Simulation summary

La2AlAs3 (P-6m2) | DFT-PBEsol | DOS within ~0.2 eV of E_F 0.507 states/eV per atom
InGaAlP3 (Cm), +1.5% (100) biaxial strain | DFT-PBE | distance from gallium to the furthest atom in its first coordination sphere 2.437 Å | perpendicular strain ε_⊥ along the (100) normal -0.822 %
TiMoN (I-4m2) | PET-OMAD-S (machine-learned potential) (remark: without LO-TO splitting) | highest optical phonon frequency at Γ 660 cm-1
AlBN2 (P-6m2), pressurized to 1 GPa | PBE+D3 (remark: doubtful) | harmonic average of the effective mass of holes over crystal directions 1.888 m₀